DFT results

- hexagonal Ti3Cu4Ge2 (P-62m, #189): r²SCAN volume 14 Å³ per atom
- monoclinic HfTaCrN3 (C2/m, #12): MACE-MPA-0 (machine-learned potential) volume 10 Å³ per atom
- rhombohedral BaPdNiZn (R3m, #160): r²SCAN volume 22 Å³ per atom
- 1T-CrS2: rev-vdW-DF2 volume 16 Å³ per atom
- monoclinic Cd2Sn2BiSb3 (C2, #5): GGA-PBEsol volume 35 Å³ per atom
- Hf6PdGa2 (P-62m): GGA-PBEsol volume 19 Å³ per atom
- monoclinic LaZrNbN3 (P2_1/m, #11): GGA-PBEsol volume 13 Å³ per atom
- tetragonal Cu2InGaSe4 (I-4, #82): HSE06 volume 26 Å³ per atom